Q: What does r2SCAN+rVV10 give for a surface Rh atom (bonded to 9 Rh, and to C of the adsorbate; 0.1 Å above the adsorbate-free surface's top heavy atom; one of 2 alike) beside reacted thiophene (rearranged) on bare Rh(111) surface (coverage 1.01 per nm²) (remark: other products may be lower)?
A: The shortest bond length Rh-Rh is 2.63 Å, the longest bond length Rh-Rh is 2.84 Å and the bond length Rh-C (to the adsorbate) is 2.06 Å.